First-principles data

Within r2SCAN+rVV10, Rb3Ce2NdS6 (space group C2/m) is found to have a μ_Ce (excl. Nd 4f moments) of 0.99 Bohr magnetons.
CeNdBr5 (space group P2_1/m) was studied in r2SCAN+rVV10, where its μ_Ce (excl. Nd 4f moments) equals 1.27 Bohr magnetons and its site moments without the 4f moments of Nd (Nd) equals 0.17 μB.